At the r2SCAN+rVV10//rev-vdW-DF2 level, the reaction Co(cyclo[CCHCHCHCH])* → Co* + cyclo[CCHCHCHCH]* on Co(0001) (remark: this method puts whole depositions too far uphill) shows a reaction energy (each species adsorbed separately) of 0.64 eV.
At the rev-vdW-DF2//r2SCAN+rVV10 level, the reaction RuO4 → RuO3* + O* at a full inhibitor layer of pyrrole (bound by pyrrole → C4H4N* + ½ H2; 4.0 per nm²), less one molecule per cell, on clean Cu(111) surface (A = 1.48 nm² per cell) (remark: not checked against measurements; a structure isn't fully relaxed) shows a reaction energy (from the separated reactants to the adsorbed products) of -1.93 eV.
According to r2SCAN+rVV10, the reaction [C2H3O2]* + Hf(NMe2)4 → NMe2* + [C2H3O2]Hf(NMe2)3* (Hf(NMe2)4 = tetrakis(dimethylamido)hafnium) at a full inhibitor layer of acetic acid (bound by AcOH → C2H3O2* + ½ H2; 7.6 per nm²), less one molecule per cell, on bare Ru(0001) (1.57 nm² cell) (remark: not checked against measurements; a product has no bond to the surface, and might desorb) has a reaction energy (from the separated reactants to the adsorbed products) of -0.76 eV.
According to optB88-vdW//rev-vdW-DF2, the bond-breaking step that turns adsorbed CH3CH(CH2)NC(CH3)NCH(CH3)CH3 into adsorbed CH3CH(CH)NC(CH3)NCH(CH3)CH3 plus hydrogen adatom on Al/Co-terminated CoAl(110) (remark: not checked against measurements; the program warned about an electronic state) has a reaction energy (each species adsorbed separately) of -0.14 eV.
At the rev-vdW-DF2//r2SCAN+rVV10 level, the reaction Hf(NMe2)4 → Hf(NMe2)3* + NMe2* (dissociative adsorption) on bare rutile TiO2(110) (1.15 nm² cell) (remark: not checked against measurements; sensitive to the slab's thickness) shows a reaction energy (from the separated reactants to the product) of -2.70 eV and a reaction energy (from the separated reactants to the product, at the best site found) of -3.57 eV.
According to r2SCAN+rVV10//rev-vdW-DF2, SiH2SiH2(ads) → 2 SiH2(ads) on Mo3Si(110) with Si termination (remark: not checked against measurements) has a reaction energy (each species adsorbed separately) of -0.06 eV.
At the rev-vdW-DF2 level, the reaction MoCp2Cl2* + H* → MoCp2Cl* + HCl* on Mo(110) (remark: this method puts whole depositions too far uphill) shows a reaction energy (each species adsorbed separately) of -0.80 eV.
At the HSE06-D3(BJ)//r2SCAN+rVV10 with a ωB97M-V cluster correction level, the etch step (*Si)3Si• + Br2(g) → (*Si)3SiBr + Br(g) (the dangling bond taking Br from Br2) on Si(111):H (1 H per top Si) (simulation cell of 1.15 nm²) (remark: not checked against measurements; its electronic state is in doubt; without the halogen atom's spin-orbit coupling) shows a reaction energy (from the separated reactants to the adsorbed products, before desorption) of -2.03 eV.